Simulation summary

## trigonal SnLiSbSe3 in P3m1, No. 156
r2SCAN+rVV10 results
shear modulus of elasticity: 23 GPa
E-modulus: 59 GPa

## monoclinic Mn5Cu3Li4O16 in C2/m, No. 12
DFT (r2SCAN) results
cell volume per atom: 10 Å3/atom

## cubic Cr2Y2O7 in Fd-3m, No. 227
r2SCAN+U, with HSE06's ε∞ results
maximum phonon frequency ω_max at Γ (with NAC): 746 cm-1

## tetragonal CdSiP2 (cadmium silicon phosphide) in I-42d, No. 122
hybrid DFT (HSE06) results
calculated lowest direct bandgap: 2.01 eV
calculated SOC-corrected band gap: 2.01 eV
experiment: smallest direct gap 2.65 eV (298 K), band gap 2.2 eV (chalcopyrite, 0 K)

## Zr2CSe MAX phase in P63/mmc, (10-10) surface
r2SCAN+rVV10 results
work function Φ: 3.5 eV

## hexagonal Pt2Si2Sb in P63/mmc, No. 194
DFT (r2SCAN) results
formation enthalpy: -0.5 eV/atom

## Mg2Cu in Fddd, (100) surface
DFT (r2SCAN) results
work function Φ: 3.8 eV

## cubic CaTeF6 in Fm-3m, No. 225
r2SCAN+rVV10 results
net spin moment: 0.0 μ_B/atom